Calculated properties

RhS2O6F2 in P-1, No. 2 by r²SCAN+rVV10 → distance between the nearest sulfur and oxygen atoms 1.43 Å, distance between the nearest sulfur and fluorine atoms 1.56 Å, distance between the nearest rhodium and oxygen atoms 2.07 Å